Simulation summary

glassy Ni–Zr (67 at.% Ni and 33 at.% Zr) | DFT (r2SCAN) (remark: a learned potential made the glass; some cells are partly ordered; this method failed its lab check) | total thermal conductivity at 300 K: 5.17 W/m·K | κel(300 K): 4.44 W/m·K | lattice thermal conductivity κL at 300 K: 0.73 W/m·K
Ge–Si–Te–Se glass (6 at.% Ge, 15 at.% Si, 25 at.% Te and 54 at.% Se) | r2SCAN+rVV10 (remark: a learned potential made the glass; its conductivities tend to be high) | Cahill-Watson-Pohl minimum thermal conductivity at T = 300 K: 0.23 W/m·K | glass-limit thermal conductivity from Cahill's formula for T ≫ ΘD: 0.24 W/m·K | compressional wave velocity: 2.08 km/s | transverse elastic wave velocity: 1.12 km/s
TaYHfOx glass (Ta:Y:Hf = 76:13:11) | r2SCAN with HSE06's shift (remark: a learned potential made the glass) | calculated Tauc bandgap Eg: 4.809 eV | refractive index (633 nm): 2.072
ZnGeInSnOx glass (Zn:Ge:In:Sn = 58:22:14:6) | r2SCAN+rVV10 (remark: a learned potential made the glass) | cv (harmonic, 500 K): 0.534 J/(g K) | cv (harmonic, 600 K): 0.551 J/(g K)
In–Se–S glass (6 at.% In, 67 at.% Se and 27 at.% S) | r2SCAN with HSE06's shift (remark: a learned potential made the glass) | refractive index (1550 nm): 2.526
B0.857C0.143:H glass (9 at.% H, 2.095 g/cm3) | r2SCAN+rVV10 (remark: a learned potential made the glass; this method failed its lab check; its conductivities tend to be low) | Allen–Feldman κ at 600 K: 1.74 W/m·K
SiPAlOx glass (Si:P:Al = 59:21:20) | r2SCAN with HSE06's shift (remark: a learned potential made the glass) | calculated Tauc bandgap Eg: 7.285 eV | refractive index (633 nm): 1.495
amorphous Sn40Ga36Zn24 oxide | DFT (r2SCAN) (remark: a learned potential made the glass) | static k value: 13.035
amorphous Si93Al7 oxynitride with 48% N | r2SCAN+rVV10 (remark: a learned potential made the glass) | material density: 2.71 g/cm³
amorphous Ag11Te89 | r2SCAN+rVV10 (remark: a learned potential made the glass; this method failed its lab check; its conductivities tend to be low) | Allen-Feldman thermal conductivity at 300 K: 0.164 W/m·K | heat diffusivity at 300 K: 0.135 mm²/s
TeO glass (atomic ratio Te:O = 33.3:66.7), Cl_{i}, arithmetic mean over sites | hybrid DFT (HSE06) (remark: this method failed its lab check; a learned potential made the glass) | charge-state transition level (0/-) referenced to the VBM: 0.58 eV | charge-state transition level (0/-) under the CBM: 3.34 eV
ZrO glass (atomic ratio Zr:O = 33.3:66.7), Se_{Zr}, mean over sites, Fermi level at the valence band's top, against trigonal Se and ω-Zr | DFT (r2SCAN) (remark: the same calculation in HSE06 failed its lab check; a learned potential made the glass) | defect formation energy (q = +2): 8.07 eV | defect formation energy (q = +1): 9.19 eV | defect formation energy (q = 0): 9.48 eV | defect formation energy (q = -1): 12.39 eV